Calculations on a B atom (bonded to 3 Cl, and to O of the surface) of intact adsorbed BCl3 on clean (001) face of HfO2 in the monoclinic phase (0.95 nm⁻² coverage) with r2SCAN+rVV10 (remark: the surface is metastable, as it has a lower form; at best metastable, as a reacted form is lower; a bond of the surface opens) yield a length of the shortest boron–chlorine bond of 1.78 Å, a longest B–Cl bond length of 2.03 Å, a r(B_ads–O_surf) of 1.38 Å and a height above the topmost non-hydrogen atom of the adsorbate-free surface of 1.1 Å.